## ThCr2Si2-type LaCo₂P₂, at 6 GPa
r²SCAN results
lowest Γ-point phonon frequency excluding acoustic modes (imaginary reported as negative): 134.6 1/cm

## AlGeSb (P-3m1)
PET-OMAD-S (machine-learned potential) results
atomic volume: 27.6 Å3/atom

## AcSCl (F4̄3m), +1% biaxial strain in the (111) plane
HSE12 results
calculated lowest direct band-gap energy E_dir: 5.140 eV
strain-induced change in total energy: 1.244 meV per atom
⟨σ_∥⟩ (tension positive): 0.735 GPa

## ZrWNb2 (Fm-3m), on the lattice of ZrWMo2
HSE results
calculated energy gap: 0.00 eV